Calculated properties

The reaction O-MoCl2(OH)2* + H2O → O-MoCl(OH)3* + HCl (co-reactant's ligand exchange; following O-H* + MoCl5 → O-MoCl4* + HCl and then O-MoCl4* + H2O → O-MoCl3(OH)* + HCl and then O-MoCl3(OH)* + H2O → O-MoCl2(OH)2* + HCl; the grafted Mo is bonded to one O of the surface) on α-cristobalite SiO2(101) with 4.9 single silanols per nm² (1.63 nm² cell) was studied in transition-state theory on ωB97M-V//r²SCAN+rVV10 (remark: r2SCAN+rVV10 missed its lab check on barriers; a lower path may exist; other bonds change too; the products lie above the transition state), where its log k (base 10, s⁻¹) referenced to the adsorbed state, T = 300 °C equals 5.7 and its log k (base 10, s⁻¹) referenced to the adsorbed state, T = 400 °C equals 6.7.

Within transition-state theory on r²SCAN+rVV10, the reaction SiH4(g) → SiH3* + H* (dissociative adsorption) at the two atoms of one dimer (bare Si and bare Si) on clean Si₀.₇₅Ge₀.₂₅(001)-(2×1) surface, pseudomorphically strained to Si (−1.0% strain) (2.36 nm² supercell) (remark: this method missed its lab check on barriers; one random arrangement of the alloy) is found to have a log k (base 10, s⁻¹) referenced to the adsorbed state, T = 800 °C of 10.3 and a log k (base 10, s⁻¹) referenced to the adsorbed state, T = 1000 °C of 10.6.